Computed values

Calculations on hexagonal SrCuAg intermetallic [P-6m2] with r2SCAN yield a resistivity from phonons at 300 K (in the basal plane) of 7.061 μΩ cm, a resistivity from phonons at 300 K (along c) of 14.82 μΩ cm, an electron-phonon coupling constant λ of 0.223 and an electrons' mean free path at 300 K of 18.54 nm.